DFT results

Crystal & Space group & System & Functional & Remark & Surface energy per unit area [J/m^2] \\
\hline
rhombohedral CdS (11-20) & No. 160 & thickness t = 8.2 Å & MS2 & doubtful: it includes the strain energy of another functional's geometry & 0.4 \\
monoclinic Mg$_2$La$_8$In (110) & No. 12 & thickness t = 10.4 Å & r²SCAN+SOC & - & 0.9 \\